{"formula": "fluorinated (110)-oriented rutile SnO₂ with a surface fluorine concentration of 9.3 atoms nm⁻²", "case": "reaction Sn* + 4 F* + Si(CH3)3(OCH3)(g) → Sn vacancy + SnF3(OCH3)(g) + SiF(CH3)3(g) at a top Sn atom (originally bonded to 5 O and 1 F), surface unit cell of 1.29 nm²", "xc": "ωB97M-V//r2SCAN+rVV10", "remark": "r2SCAN+rVV10 missed its lab check on which materials etch; sensitive to the slab's thickness", "overall reaction energy, normalized per atom removed [eV]": 5.68}
{"formula": "bulk solid phase of YF₃", "sg": "Pnma", "case": "etch reaction YF3(s) + Hhfac(g) → YF2(hfac)(g) + HF(g)", "xc": "HSE06-D3(BJ)//r2SCAN+rVV10", "remark": "only r2SCAN+rVV10 has a lab check's verdict", "overall reaction energy, normalized per atom removed [eV]": 3.67}
{"formula": "β-ZrF₄(100) with one extra ZrF₄ unit", "case": "reaction Zr* + 4 F* + pyridine(g) → ZrF4(py)(g) (py = pyridine) at the added Zr atom (originally bonded to 6 F), surface unit cell of 1.54 nm²", "xc": "rev-vdW-DF2//r2SCAN+rVV10", "remark": "not checked against measurements", "overall reaction energy, normalized per atom removed [eV]": 0.33}
{"formula": "α-AlF₃(011̄2) with a single AlF₃ ad-unit", "case": "reaction Al* + 3 F* + HI(g) → AlF2I(g) + HF(g) at the added Al atom (originally bonded to 5 F), surface unit cell of 1.92 nm²", "xc": "r2SCAN+rVV10", "remark": "this method missed its lab check on which materials etch", "overall reaction energy, normalized per atom removed [eV]": 3.83}
{"formula": "LaF₃(0001) surface", "case": "reaction La* + 3 F* + DME(g) → La vacancy + LaF3(DME)(g) (DME = 1,2-dimethoxyethane) at a top La atom (originally bonded to 9 F), surface unit cell of 1.33 nm²", "xc": "RPBE//r2SCAN+rVV10", "remark": "not checked against measurements", "overall reaction energy, normalized per atom removed [eV]": 2.17}
{"formula": "HfF4(100)", "case": "reaction Hf* + 4 F* + SiI4(g) → Hf vacancy + HfF3I(g) + SiFI3(g) at a top Hf atom (originally bonded to 6 F), 1.52 nm² cell", "xc": "r2SCAN+rVV10", "remark": "this method missed its lab check on which materials etch", "overall reaction energy, normalized per atom removed [eV]": 3.39}
{"formula": "bulk solid phase of ScF₃", "sg": "Pm-3m", "case": "etch reaction ScF3(s) + HI(g) → ScF2I(g) + HF(g)", "xc": "ωB97M-V//r2SCAN+rVV10", "remark": "only r2SCAN+rVV10 has a lab check's verdict", "overall reaction energy, normalized per atom removed [eV]": 3.96}
{"formula": "β-ZrF₄ (100) surface", "case": "reaction Zr* + 4 F* + 2 CH4(g) → Zr vacancy + ZrF2(CH3)2(g) + 2 HF(g) at a top Zr atom (originally bonded to 6 F), surface unit cell of 1.54 nm²", "xc": "HSE06-D3(BJ)//r2SCAN+rVV10", "remark": "r2SCAN+rVV10 missed its lab check on which materials etch", "overall reaction energy, normalized per atom removed [eV]": 7.72}
{"formula": "ZnF₂(110) with a single ZnF₂ unit added", "case": "reaction Zn* + 2 F* + Sn(acac)2(g) → ZnF(acac)(g) + SnF(acac)(g) at the added Zn atom (originally bonded to 5 F), surface unit cell of 1.65 nm²", "xc": "ωB97M-V//r2SCAN+rVV10", "remark": "r2SCAN+rVV10 missed its lab check on which materials etch", "overall reaction energy, normalized per atom removed [eV]": 1.67}
{"formula": "fluorinated wurtzite ZnO(10-10), with 11.9 F per nm²", "case": "reaction Zn* + 2 F* + 2 NMe3(g) → Zn vacancy + ZnF2(NMe3)2(g) at a top Zn atom (originally bonded to 4 F and 1 O), 1.34 nm² cell", "xc": "RPBE//r2SCAN+rVV10", "remark": "not checked against measurements; the surface is metastable, as it has a lower form", "overall reaction energy, normalized per atom removed [eV]": 0.37}
{"formula": "bulk MgCl2", "sg": "R-3m", "case": "etch reaction MgCl2(s) + Hacac(g) → MgCl(acac)(g) + HCl(g)", "xc": "RPBE//r2SCAN+rVV10", "remark": "only r2SCAN+rVV10 has a lab check's verdict", "overall reaction energy, normalized per atom removed [eV]": 1.00}
{"formula": "NiCl2(10-14)", "case": "reaction Ni* + 2 Cl* + Hacac(g) → Ni vacancy + NiCl(acac)(g) + HCl(g) at a top Ni atom (originally bonded to 5 Cl), 1.44 nm² cell", "xc": "HSE06-D3(BJ)//r2SCAN+rVV10", "remark": "r2SCAN+rVV10 missed its lab check on which materials etch", "overall reaction energy, normalized per atom removed [eV]": 3.03}